Crystal  Space group  System  Method  Remark  Result  expt.
(110) Sn surface  Pa-3, #205  slab thickness = 8.5 Å  PBEsol  doubtful: the cells may differ in a second way, such as a distortion that only some of them made, so their differences needn't come from the stated change  E_surf 0.44 J/m2  Sn (phase not stated): mean surface energy 0.685 J/m² (at high temperature, zero creep)
(010) Pd2NiTe2 surface  Ibam, #72  slab thickness = 11.3 Å  HSE06  -  electronic DOS in a window of about ±0.2 eV centered on the Fermi energy 0.382 states/eV per atom  -